Computed values

Q: What does WC give for La$_{6}$As$_{3}$BiSb$_{2}$ (C2/m)?
A: The mean density of states in a window of roughly ±0.4 eV centred on E$_{F}$ is 0.194 states/eV per atom.